Relaxed structures from a DFT study of CHNH2 adsorbed on Al-terminated Ni2Al3(10-11)

They can include metastable forms and reference structures, such as a clean host or a free molecule. Learned potentials proposed many of the starting structures, and made any amorphous part.

A slab (Al60CH3NNi30), relaxed in rev-vdW-DF2 with the first 50 atoms held:
95
Lattice="11.7163 0 0 -5.5533 10.3166 0 0 0 25" pbc="T T F"
Al 5.361 1.13 6
Al 1.908 3.193 6
Al -1.546 5.256 6
Al 6.716 7.32 6
Al 3.262 9.383 6
Al 2.685 0.572 6.107
Al 8.154 1.882 6.054
Al -0.769 2.635 6.107
Al 4.7 3.946 6.054
Al 7.493 4.698 6.107
Al 1.246 6.009 6.054
Al 4.039 6.762 6.107
Al -2.208 8.072 6.054
Al 0.585 8.825 6.107
Al 6.055 10.136 6.054
Ni 9.837 0.777 7.418
Ni 6.383 2.841 7.418
Ni 2.929 4.904 7.418
Ni -0.524 6.967 7.418
Ni -3.978 9.031 7.418
Ni 7.162 0.221 7.528
Ni 3.708 2.284 7.528
Ni 0.254 4.348 7.528
Ni -3.2 6.411 7.528
Ni 5.063 8.474 7.528
Al 2.598 0.427 8.839
Al -0.856 2.49 8.839
Al 7.407 4.553 8.839
Al 3.953 6.617 8.839
Al 0.499 8.68 8.839
Al 5.391 1.179 8.892
Al 8.184 1.932 8.946
Al 1.937 3.243 8.892
Al 4.73 3.995 8.946
Al -1.517 5.306 8.892
Al 1.276 6.059 8.946
Al 6.746 7.369 8.892
Al -2.178 8.122 8.946
Al 3.292 9.433 8.892
Al 6.085 10.185 8.946
Ni 7.074 0.074 10.257
Ni 3.62 2.138 10.257
Ni 0.166 4.201 10.257
Ni -3.287 6.264 10.257
Ni 4.975 8.328 10.257
Ni 0.945 1.582 10.366
Ni 9.207 3.645 10.366
Ni 5.753 5.708 10.366
Ni 2.299 7.771 10.366
Ni -1.155 9.835 10.366
Al 8.116 1.787 11.637
Al 6.009 10.062 11.638
Al 2.615 0.479 11.739
Al 5.421 1.216 11.742
Al -0.831 2.526 11.74
Al 1.971 3.314 11.702
Al 4.646 3.854 11.651
Al 7.424 4.582 11.711
Al 1.184 5.932 11.67
Al 3.958 6.633 11.704
Al -2.252 7.971 11.652
Al 0.514 8.692 11.716
Al -1.489 5.327 11.811
Al 6.769 7.415 11.75
Al 3.325 9.471 11.785
Ni -1.255 9.667 13.134
Ni 0.819 1.386 13.237
Ni 6.414 2.903 13.224
Ni 9.084 3.452 13.167
Ni 5.66 5.542 13.151
Ni 2.205 7.604 13.217
Ni -3.926 9.09 13.242
Ni 9.901 0.879 13.311
Ni 2.983 4.998 13.283
Ni -0.462 7.024 13.301
Al 2.112 3.048 14.324
Al 5.252 1.16 14.427
Al 7.971 1.63 14.417
Al 6.824 7.228 14.447
Al 5.873 9.777 14.402
Al 2.677 0.504 14.541
Al -0.688 2.765 14.514
Al 4.63 3.793 14.473
Al 7.456 4.648 14.495
Al -1.738 5.319 14.524
Al 1.163 5.815 14.517
Al 4.141 6.876 14.454
Al -2.283 7.93 14.474
Al 0.591 8.908 14.477
Al 3.221 9.391 14.497
C -0.673 4.287 15.886
N 0.55 5.086 16.301
H -1.251 3.986 16.778
H 1.259 4.522 16.792
H 0.262 5.837 16.946

A slab (Al60CH3NNi30), relaxed in rev-vdW-DF2 with the first 50 atoms held:
95
Lattice="11.7163 0 0 -5.5533 10.3166 0 0 0 25" pbc="T T F"
Al 5.361 1.13 6
Al 1.908 3.193 6
Al -1.546 5.256 6
Al 6.716 7.32 6
Al 3.262 9.383 6
Al 2.685 0.572 6.107
Al 8.154 1.882 6.054
Al -0.769 2.635 6.107
Al 4.7 3.946 6.054
Al 7.493 4.698 6.107
Al 1.246 6.009 6.054
Al 4.039 6.762 6.107
Al -2.208 8.072 6.054
Al 0.585 8.825 6.107
Al 6.055 10.136 6.054
Ni 9.837 0.777 7.418
Ni 6.383 2.841 7.418
Ni 2.929 4.904 7.418
Ni -0.524 6.967 7.418
Ni -3.978 9.031 7.418
Ni 7.162 0.221 7.528
Ni 3.708 2.284 7.528
Ni 0.254 4.348 7.528
Ni -3.2 6.411 7.528
Ni 5.063 8.474 7.528
Al 2.598 0.427 8.839
Al -0.856 2.49 8.839
Al 7.407 4.553 8.839
Al 3.953 6.617 8.839
Al 0.499 8.68 8.839
Al 5.391 1.179 8.892
Al 8.184 1.932 8.946
Al 1.937 3.243 8.892
Al 4.73 3.995 8.946
Al -1.517 5.306 8.892
Al 1.276 6.059 8.946
Al 6.746 7.369 8.892
Al -2.178 8.122 8.946
Al 3.292 9.433 8.892
Al 6.085 10.185 8.946
Ni 7.074 0.074 10.257
Ni 3.62 2.138 10.257
Ni 0.166 4.201 10.257
Ni -3.287 6.264 10.257
Ni 4.975 8.328 10.257
Ni 0.945 1.582 10.366
Ni 9.207 3.645 10.366
Ni 5.753 5.708 10.366
Ni 2.299 7.771 10.366
Ni -1.155 9.835 10.366
Al 1.216 5.935 11.646
Al -2.258 7.979 11.635
Al 5.997 10.077 11.643
Al 2.621 0.476 11.732
Al 5.438 1.234 11.67
Al 8.109 1.791 11.678
Al -0.852 2.512 11.73
Al 4.638 3.844 11.702
Al 7.438 4.595 11.728
Al 3.96 6.639 11.727
Al 6.759 7.429 11.738
Al 0.52 8.704 11.717
Al 1.956 3.296 11.788
Al -1.477 5.338 11.773
Al 3.321 9.473 11.79
Ni 6.429 2.915 13.096
Ni 5.666 5.561 13.138
Ni 0.852 1.402 13.223
Ni 9.09 3.475 13.236
Ni 2.179 7.595 13.241
Ni -3.951 9.118 13.233
Ni -1.288 9.629 13.157
Ni -0.445 7.039 13.271
Ni 9.827 0.92 13.358
Ni 3.095 4.947 13.38
Al 5.232 1.191 14.279
Al 1.101 5.623 14.387
Al 6.707 7.322 14.412
Al -2.377 7.788 14.409
Al 5.845 9.857 14.398
Al 2.679 0.498 14.537
Al -0.64 2.776 14.453
Al 2.173 3.067 14.479
Al -1.559 5.253 14.469
Al 4.103 6.881 14.47
Al 0.572 8.935 14.472
Al 3.152 9.456 14.494
Al 7.898 1.806 14.627
Al 7.498 4.772 14.567
Al 4.948 3.862 14.805
C 6.534 3.934 16.146
N 7.29 2.637 16.44
H 6.718 1.965 16.972
H 8.101 2.856 17.036
H 6.426 4.506 17.084

A slab (Al60CH3NNi30), relaxed in rev-vdW-DF2 with the first 50 atoms held:
95
Lattice="11.7163 0 0 -5.5533 10.3166 0 0 0 25" pbc="T T F"
Al 5.361 1.13 6
Al 1.908 3.193 6
Al -1.546 5.256 6
Al 6.716 7.32 6
Al 3.262 9.383 6
Al 2.685 0.572 6.107
Al 8.154 1.882 6.054
Al -0.769 2.635 6.107
Al 4.7 3.946 6.054
Al 7.493 4.698 6.107
Al 1.246 6.009 6.054
Al 4.039 6.762 6.107
Al -2.208 8.072 6.054
Al 0.585 8.825 6.107
Al 6.055 10.136 6.054
Ni 9.837 0.777 7.418
Ni 6.383 2.841 7.418
Ni 2.929 4.904 7.418
Ni -0.524 6.967 7.418
Ni -3.978 9.031 7.418
Ni 7.162 0.221 7.528
Ni 3.708 2.284 7.528
Ni 0.254 4.348 7.528
Ni -3.2 6.411 7.528
Ni 5.063 8.474 7.528
Al 2.598 0.427 8.839
Al -0.856 2.49 8.839
Al 7.407 4.553 8.839
Al 3.953 6.617 8.839
Al 0.499 8.68 8.839
Al 5.391 1.179 8.892
Al 8.184 1.932 8.946
Al 1.937 3.243 8.892
Al 4.73 3.995 8.946
Al -1.517 5.306 8.892
Al 1.276 6.059 8.946
Al 6.746 7.369 8.892
Al -2.178 8.122 8.946
Al 3.292 9.433 8.892
Al 6.085 10.185 8.946
Ni 7.074 0.074 10.257
Ni 3.62 2.138 10.257
Ni 0.166 4.201 10.257
Ni -3.287 6.264 10.257
Ni 4.975 8.328 10.257
Ni 0.945 1.582 10.366
Ni 9.207 3.645 10.366
Ni 5.753 5.708 10.366
Ni 2.299 7.771 10.366
Ni -1.155 9.835 10.366
Al 1.201 5.937 11.634
Al -2.238 7.994 11.645
Al 2.639 0.473 11.748
Al 8.096 1.818 11.665
Al -0.868 2.498 11.694
Al 1.954 3.297 11.727
Al 4.647 3.842 11.67
Al 7.424 4.551 11.707
Al 6.794 7.409 11.717
Al 0.508 8.692 11.725
Al 3.3 9.516 11.712
Al 5.994 10.031 11.673
Al 5.435 1.2 11.81
Al -1.49 5.342 11.795
Al 3.983 6.693 11.762
Ni 0.856 1.435 13.091
Ni 5.67 5.565 13.083
Ni 2.978 4.96 13.194
Ni 2.196 7.567 13.234
Ni -3.956 9.093 13.196
Ni 9.907 0.855 13.282
Ni 6.424 2.922 13.3
Ni 9.091 3.44 13.267
Ni -0.465 7.058 13.316
Ni -1.264 9.662 13.252
Al 3.701 9.102 14.283
Al 7.936 1.456 14.412
Al -0.624 2.752 14.425
Al 2.147 3.032 14.39
Al 7.507 4.847 14.44
Al 1.072 5.61 14.387
Al 6.468 7.44 14.37
Al -2.451 7.763 14.401
Al 0.737 9.005 14.422
Al 4.96 1.357 14.501
Al 4.689 3.953 14.549
Al -1.575 5.24 14.512
Al 2.548 0.429 14.604
Al 6.064 10.126 14.576
Al 3.967 6.572 14.652
C 6.951 0.163 15.7
N 5.746 0.876 16.275
H 2.059 10.116 16.509
H 5.148 0.265 16.846
H 5.996 1.694 16.846

A slab (Al60CH3NNi30), relaxed in rev-vdW-DF2 with the first 50 atoms held:
95
Lattice="11.7163 0 0 -5.5533 10.3166 0 0 0 25" pbc="T T F"
Al 5.361 1.13 6
Al 1.908 3.193 6
Al -1.546 5.256 6
Al 6.716 7.32 6
Al 3.262 9.383 6
Al 2.685 0.572 6.107
Al 8.154 1.882 6.054
Al -0.769 2.635 6.107
Al 4.7 3.946 6.054
Al 7.493 4.698 6.107
Al 1.246 6.009 6.054
Al 4.039 6.762 6.107
Al -2.208 8.072 6.054
Al 0.585 8.825 6.107
Al 6.055 10.136 6.054
Ni 9.837 0.777 7.418
Ni 6.383 2.841 7.418
Ni 2.929 4.904 7.418
Ni -0.524 6.967 7.418
Ni -3.978 9.031 7.418
Ni 7.162 0.221 7.528
Ni 3.708 2.284 7.528
Ni 0.254 4.348 7.528
Ni -3.2 6.411 7.528
Ni 5.063 8.474 7.528
Al 2.598 0.427 8.839
Al -0.856 2.49 8.839
Al 7.407 4.553 8.839
Al 3.953 6.617 8.839
Al 0.499 8.68 8.839
Al 5.391 1.179 8.892
Al 8.184 1.932 8.946
Al 1.937 3.243 8.892
Al 4.73 3.995 8.946
Al -1.517 5.306 8.892
Al 1.276 6.059 8.946
Al 6.746 7.369 8.892
Al -2.178 8.122 8.946
Al 3.292 9.433 8.892
Al 6.085 10.185 8.946
Ni 7.074 0.074 10.257
Ni 3.62 2.138 10.257
Ni 0.166 4.201 10.257
Ni -3.287 6.264 10.257
Ni 4.975 8.328 10.257
Ni 0.945 1.582 10.366
Ni 9.207 3.645 10.366
Ni 5.753 5.708 10.366
Ni 2.299 7.771 10.366
Ni -1.155 9.835 10.366
Al -0.856 2.463 11.643
Al 4.656 3.865 11.643
Al 6.007 10.051 11.629
Al 2.623 0.441 11.692
Al 8.078 1.767 11.678
Al 7.417 4.597 11.73
Al 1.174 5.933 11.655
Al 3.953 6.633 11.71
Al -2.246 7.977 11.65
Al 5.399 1.229 11.763
Al 1.959 3.292 11.772
Al -1.508 5.324 11.846
Al 6.766 7.424 11.759
Al 0.522 8.712 11.758
Al 3.329 9.463 11.767
Ni 9.118 3.472 13.044
Ni 0.872 1.387 13.161
Ni 5.617 5.545 13.207
Ni 2.176 7.585 13.225
Ni -3.93 9.157 13.228
Ni -1.249 9.63 13.221
Ni 9.862 0.878 13.273
Ni 6.477 2.901 13.27
Ni 2.983 4.993 13.288
Ni -0.514 7.002 13.324
Al -0.662 2.747 14.295
Al 2.798 0.662 14.436
Al 5.559 1.029 14.437
Al 4.563 3.618 14.39
Al 1.034 5.665 14.421
Al -2.43 7.769 14.41
Al 5.843 9.847 14.374
Al 1.947 3.148 14.478
Al 7.43 4.751 14.513
Al 4.084 6.911 14.461
Al 6.71 7.337 14.454
Al 3.089 9.502 14.453
Al 0.541 8.745 14.569
Al 8.208 1.936 14.666
Al -1.659 5.131 14.716
C 8.631 4.487 16.09
N 8.584 2.989 16.415
H 9.438 2.671 16.898
H 8.492 5.072 17.012
H 7.812 2.822 17.075

A slab (Al60CH3NNi30), relaxed in rev-vdW-DF2 with the first 50 atoms held:
95
Lattice="11.7163 0 0 -5.5533 10.3166 0 0 0 25" pbc="T T F"
Al 5.361 1.13 6
Al 1.908 3.193 6
Al -1.546 5.256 6
Al 6.716 7.32 6
Al 3.262 9.383 6
Al 2.685 0.572 6.107
Al 8.154 1.882 6.054
Al -0.769 2.635 6.107
Al 4.7 3.946 6.054
Al 7.493 4.698 6.107
Al 1.246 6.009 6.054
Al 4.039 6.762 6.107
Al -2.208 8.072 6.054
Al 0.585 8.825 6.107
Al 6.055 10.136 6.054
Ni 9.837 0.777 7.418
Ni 6.383 2.841 7.418
Ni 2.929 4.904 7.418
Ni -0.524 6.967 7.418
Ni -3.978 9.031 7.418
Ni 7.162 0.221 7.528
Ni 3.708 2.284 7.528
Ni 0.254 4.348 7.528
Ni -3.2 6.411 7.528
Ni 5.063 8.474 7.528
Al 2.598 0.427 8.839
Al -0.856 2.49 8.839
Al 7.407 4.553 8.839
Al 3.953 6.617 8.839
Al 0.499 8.68 8.839
Al 5.391 1.179 8.892
Al 8.184 1.932 8.946
Al 1.937 3.243 8.892
Al 4.73 3.995 8.946
Al -1.517 5.306 8.892
Al 1.276 6.059 8.946
Al 6.746 7.369 8.892
Al -2.178 8.122 8.946
Al 3.292 9.433 8.892
Al 6.085 10.185 8.946
Ni 7.074 0.074 10.257
Ni 3.62 2.138 10.257
Ni 0.166 4.201 10.257
Ni -3.287 6.264 10.257
Ni 4.975 8.328 10.257
Ni 0.945 1.582 10.366
Ni 9.207 3.645 10.366
Ni 5.753 5.708 10.366
Ni 2.299 7.771 10.366
Ni -1.155 9.835 10.366
Al 8.104 1.804 11.641
Al 1.201 5.928 11.641
Al -2.248 7.985 11.628
Al 5.997 10.059 11.627
Al 2.621 0.465 11.728
Al -0.847 2.507 11.719
Al 4.641 3.846 11.668
Al 7.436 4.553 11.707
Al 3.939 6.642 11.707
Al 6.776 7.421 11.72
Al 0.509 8.696 11.719
Al 5.418 1.212 11.793
Al 1.953 3.282 11.792
Al -1.491 5.342 11.773
Al 3.311 9.472 11.773
Ni 5.698 5.616 13.041
Ni 0.865 1.373 13.213
Ni 9.112 3.43 13.242
Ni 2.155 7.586 13.242
Ni -3.971 9.043 13.188
Ni -1.301 9.666 13.214
Ni 9.859 0.874 13.271
Ni 6.399 2.937 13.296
Ni 3.006 4.964 13.295
Ni -0.45 7.032 13.271
Al 7.895 1.555 14.409
Al 1.081 5.626 14.409
Al -2.379 7.744 14.374
Al 5.847 9.829 14.374
Al 2.534 0.32 14.54
Al 5.114 1.268 14.506
Al -0.623 2.711 14.47
Al 2.146 3.042 14.505
Al 4.775 4.072 14.524
Al 7.545 4.779 14.463
Al -1.544 5.216 14.481
Al 4.085 6.845 14.463
Al 6.697 7.288 14.464
Al 0.583 8.99 14.47
Al 3.225 9.366 14.481
C 3.522 1.977 15.751
N 2.81 0.788 16.411
H 3.922 2.645 16.538
H 3.436 0.203 16.977
H 1.995 1.064 16.973
